Crystal	measured	Method	Unit-cell edge length a [angstrom]
fluorite-type BaF2	a = 6.199 Å (fluorite)	rVV10	6.211